Computed values

With HSE, we obtain for the (100) surface of CaZnGa3 in I-4m2 (4.2 Å film) (remark: doubtful) a density of states within about 0.2 eV of the Fermi energy of 0.305 states/eV per atom.
Calculations on NbTi₃Ge₈ in No. 21 with LDA yield a density of states within about 0.4 eV of the Fermi energy of 0.345 states/eV per atom.
Calculations on a VNbTi₂O₈(010) slab in No. 44 (9.8 Å film) with GGA-PBEsol yield an E_surf of 0.65 J/m^2.
Experimentally, Cu3Sn (Pmmn) has a formation enthalpy of -32.8 kJ/mol (orthorhombic Cu3Ti type). Calculations on ε-Cu3Sn in Pmmn with MACE-MPA-0 (machine-learned potential) yield a ΔH_f of 0.00 eV/atom.
With vdW-DF-C09, we obtain for CrSb₃S₈ in No. 166 a density of states within about 0.4 eV of the Fermi energy of 0.298 states/eV per atom, a spin polarization near the Fermi level of -9.79 % and a maximum atom-resolved spin moment of 2.155 Bohr magnetons.
Calculations on a carbon-for-oxygen substitution (site 1 of 2) in Rh2O3(II)-type ferric oxide in No. 60 (1 in 24) with HISS yield a maximum atom-resolved spin moment of 4.212 Bohr magnetons.
Calculations on a Co₂Sc₇Se₂(010) slab in No. 44 (13.8 Å film) with LDA yield a work function Φ of 3.95 eV.
Calculations on a VBaF₆(112̄0) slab in No. 148 (7.4 Å film) with HSE yield an E_vac − E_CBM of 4.97 eV.
With r²SCAN, we obtain for a neutral gold vacancy (site 2 of 3) in Sn₃AlAu₄Sr₂ in No. 115 (30-atom cell) an average displacement of first-nearest-neighbor atoms away from the defect site of -0.121 Å and a largest displacement magnitude among host-lattice atoms of 0.123 Å.
With GGA-PBEsol, we obtain for the (11-20) surface of Ba2Pt6SiAs in R-3m (10.0 Å film) a work function Φ of 4.37 eV.
Calculations on a nanosheet of SbSeCl in No. 12 (2 layers) with r²SCAN+D3(BJ) (remark: doubtful) yield a m_e* of 0.28 m_0.
With r²SCAN+SOC, we obtain for a neutral vanadium vacancy in Ni₄PdV in No. 216 (24-atom cell) a density of states within about 0.4 eV of the Fermi energy of 1.208 states/eV per atom.